CrZr5Sb2 (space group I4/mcm) by r2SCAN meta-GGA => G 56 GPa, tensile modulus 144 GPa
L12 TiCo3 (space group Pm-3m) by r2SCAN meta-GGA => E_form -0.16 eV per atom
Ti2Al (space group P63/mmc) by r2SCAN meta-GGA => computed energy gap 0.00 eV
HgRb4S3 (space group Cc) by G0W0@HSE06 => lowest direct HSE06+G0W0 bandgap 3.79 eV, G0W0 offset of the lowest direct gap above the band gap (HSE06 starting point) 0.00 eV
Mg2Ni7 (space group C2/m), (010) surface by GGA-PBEsol => surface energy 1.94 J m⁻²
SbSeBr (antimony selenobromide) (space group Pnma) by diffusion Monte Carlo on cohesion (with LDA's fixed nodes, against r²SCAN+rVV10) => DMC correction to the cohesive energy -0.15 eV per atom
FeCuPb2Sr2O6 (space group Pnc2) by HSE06 hybrid DFT => computed minimum direct band gap 2.77 eV, density 7.15 g/cc, ΔE vs. competing phases 7 meV/atom
BaSm2Te4 (space group Pnma) by r²SCAN+rVV10 => G 20 GPa, tensile modulus 52 GPa
fluorite-type Ga2Au (110) surface by r2SCAN meta-GGA => vacuum work function 4.41 eV
CoAgF6 (space group P-1) by r²SCAN+U => E_form -1.64 eV per atom
GaZnAsS (100) surface (space group Pmn2_1) by r²SCAN+rVV10 => surface energy 0.76 J m⁻²
VO(SeO3) (vanadyl selenite) (space group P2_1/c) by r2SCAN meta-GGA => density 4.16 g/cc, ΔE vs. competing phases 30 meV/atom, E_coh 4.79 eV per atom